DFT results

Task: estimate the HSE06 result for the (11-20) surface of BaPt3 (R-3m) (6.8 Å film) (remark: doubtful: it includes the strain energy of another functional's geometry).
Answer: surface formation energy 1.3 J/m^2

Task: estimate the r²SCAN+SOC result for the (001) surface plane of TiTaSn intermetallic (I4/mmm, no. 139) (slab thickness = 21.9 Å) (remark: doubtful: it includes the strain energy of another functional's geometry).
Answer: surface formation energy 0.9 J/m^2

Q: What does HSE06 give for the (110) surface plane of V₁₀Co intermetallic (C2/m, no. 12) (slab thickness = 7.7 Å) (remark: doubtful: it includes the strain energy of another functional's geometry)?
A: The surface formation energy is 2.9 J/m^2.

Task: estimate the HSE03 result for the (110) surface plane of Cr₄Al intermetallic (I4/m, no. 87) (slab thickness = 9.0 Å) (remark: doubtful: it includes the strain energy of another functional's geometry).
Answer: surface formation energy 3.7 J/m^2

Task: estimate the r²SCAN+rVV10 result for the (010) surface plane of KCNS (Pbcm, no. 57) (slab thickness = 16.4 Å) (remark: doubtful: it includes the strain energy of another functional's geometry).
Answer: surface formation energy 0.3 J/m^2

Task: estimate the HISS result for the (100) surface of LaNiRuGe2 (I-4m2) (6.1 Å film) (remark: doubtful: it includes the strain energy of another functional's geometry).
Answer: surface formation energy 1.7 J/m^2

Q: What does r2SCAN give for the (010) surface plane of IrRhAl₄ intermetallic (C2/m, no. 12) (slab thickness = 5.4 Å)?
A: The surface formation energy is 2.4 J/m^2.

Q: What does r²SCAN+D3(BJ)-ATM give for the (010) surface plane of lithium tantalum oxide (Li₃TaO₄) (C2/m, no. 12) (slab thickness = 7.6 Å)?
A: The surface formation energy is 1.9 J/m^2.

Task: estimate the LDA result for the (010) surface plane of RbAuSeS₂ (C2/c, no. 15) (slab thickness = 12.4 Å) (remark: doubtful: it includes the strain energy of another functional's geometry).
Answer: surface formation energy 0.3 J/m^2

Q: What does PBEsol give for the (101) surface plane of cobalt thallium selenide (Co₂TlSe₂) (I4/mmm, no. 139) (slab thickness = 3.6 Å)?
A: The surface formation energy is 0.6 J/m^2.

Q: What does r²SCAN+SOC give for the (100) surface plane of WPt₃ intermetallic (Pmmn, no. 59) (slab thickness = 6.8 Å)?
A: The surface formation energy is 2.0 J/m^2.

Task: estimate the r2SCAN result for the (110) surface plane of Pt₅Al intermetallic (C2/m, no. 12) (slab thickness = 10.9 Å).
Answer: surface formation energy 1.9 J/m^2

Q: What does PBEsol give for the (001) surface of MoAl (Fd-3m) (7.7 Å film)?
A: The surface formation energy is 2.6 J/m^2.

Q: What does r²SCAN+rVV10 give for the (110) surface plane of Ta₈Cr intermetallic (I4/mmm, no. 139) (slab thickness = 13.8 Å)?
A: The surface formation energy is 2.8 J/m^2.

Q: What does r2SCAN give for the (100) surface of Nb2Al3 (C2/m) (3.5 Å film)?
A: The surface formation energy is 2.0 J/m^2.

Task: estimate the rev-vdW-DF2 result for the (111) surface plane of Sc₃Sn intermetallic (Pm3̄m, no. 221) (slab thickness = 10.3 Å) (remark: doubtful: it includes the strain energy of another functional's geometry).
Answer: surface formation energy 1.2 J/m^2

Task: estimate the HSE06 result for the (001) surface of HfTa5W6 (Immm) (20.5 Å film) (remark: doubtful: it includes the strain energy of another functional's geometry).
Answer: surface formation energy 3.2 J/m^2

Q: What does LDA give for the (100) surface of Zn2SiO4 (I-42m) (9.4 Å film) (remark: doubtful: it includes the strain energy of another functional's geometry)?
A: The surface formation energy is 1.0 J/m^2.

Task: estimate the PET-OMat-S (machine-learned potential) result for the (001) surface plane of BaNiGa₂ intermetallic (Cmcm, no. 63) (slab thickness = 14.1 Å).
Answer: surface formation energy 0.7 J/m^2

Q: What does r²SCAN+SOC give for the (010) surface plane of strontium indium aluminum silicide (Sr₃InAlSi₂) (Imm2, no. 44) (slab thickness = 9.5 Å) (remark: doubtful: it includes the strain energy of another functional's geometry)?
A: The surface formation energy is 0.9 J/m^2.

Task: estimate the r2SCAN result for the (110) surface plane of KAt (Fm3̄m, no. 225) (slab thickness = 12.7 Å).
Answer: surface formation energy 0.2 J/m^2

Task: estimate the SG4 result for the (110) surface plane of Hf₂TaAu intermetallic (P4/mmm, no. 123) (slab thickness = 9.5 Å) (remark: doubtful: it includes the strain energy of another functional's geometry).
Answer: surface formation energy 2.1 J/m^2

Q: What does HSE12s give for the (10-10) surface of Ru3CuAl2 (P-3m1) (10.9 Å film) (remark: doubtful: it includes the strain energy of another functional's geometry)?
A: The surface formation energy is 2.3 J/m^2.

Q: What does PET-OMat-S (machine-learned potential) give for the (112̄0) surface plane of Cd₂Zn₃S₂Te₃ (R3m, no. 160) (slab thickness = 4.2 Å)?
A: The surface formation energy is 0.1 J/m^2.

Q: What does PET-OMat-S (machine-learned potential) give for the (0001) surface plane of cadmium oxide (CdO) (P6₃/m, no. 176) (slab thickness = 7.4 Å)?
A: The surface formation energy is 0.6 J/m^2.
When CdO (Fm-3m) is measured, the mean surface energy is 0.5 J/m² (rough surface enthalpy from heat of dissolution of powder, heat of solution calorimetry).

Q: What does HSE06 give for the (101) surface plane of Ti₃Nb₂Ru₅ intermetallic (P4/mmm, no. 123) (slab thickness = 12.0 Å) (remark: doubtful: it includes the strain energy of another functional's geometry)?
A: The surface formation energy is 2.8 J/m^2.

Task: estimate the SevenNet-l3i5 (machine-learned potential) result for the (112̄0) surface plane of lithium chromium selenide (LiCrSe₂) (R3̄m, no. 166) (slab thickness = 14.6 Å).
Answer: surface formation energy 0.6 J/m^2

Q: What does HSE06 give for the (001) surface plane of ordered Mg₀.₅Zn₀.₅S (Pnma, no. 62) (slab thickness = 6.9 Å)?
A: The surface formation energy is 0.4 J/m^2.

Q: What does MS-PBEl give for the (100) surface plane of Ga₂BAs₃ (I4̄m2, no. 119) (slab thickness = 3.8 Å) (remark: doubtful: it includes the strain energy of another functional's geometry)?
A: The surface formation energy is 0.5 J/m^2.

Task: estimate the PBEsol result for the (101) surface plane of Ru₄FeIr₄ intermetallic (I4/mmm, no. 139) (slab thickness = 10.2 Å).
Answer: surface formation energy 3.5 J/m^2

Q: What does SevenNet-l3i5 (machine-learned potential) give for the (110) surface plane of Ir₄Al intermetallic (I4/m, no. 87) (slab thickness = 8.5 Å)?
A: The surface formation energy is 2.6 J/m^2.

Q: What does LDA give for the (101) surface plane of AgCu₅Zn₄ intermetallic (P4/mmm, no. 123) (slab thickness = 8.6 Å) (remark: doubtful: it includes the strain energy of another functional's geometry)?
A: The surface formation energy is 1.7 J/m^2.